Computed values

## monoclinic HfO2 (P21/c), W on Hf's site next to a vacancy of O, charge -2, spin 1, on the O site with 3 Hf at a mean 2.08 Å, about C1 symmetry, nucleus: Hf with 7 O at 2.05 to 2.26 Å, 3.73 Å from the atom with the most spin
r2SCAN on HSE06 geometries results
remark: hardly checked against measurements for such a metal; the ground state is unsure; the isotropic part lacks core polarization
isotropic hyperfine coupling constant of ¹⁷⁷Hf: 5.46 MHz
¹⁷⁷Hf anisotropic hyperfine parameter b (A∥ = a + 2b): 0.29 MHz